{"formula": "CuTiPS5", "sg": "P-1", "xc": "r2SCAN+rVV10", "Pugh ratio (K/G)": 1.82, "vl [km s⁻¹]": 3.82, "transverse sound velocity [km s⁻¹]": 2.15, "vm [km s⁻¹]": 2.39, "Debye temperature TD [K]": 259, "amorphous limit of the lattice thermal conductivity [W/m·K]": 0.60}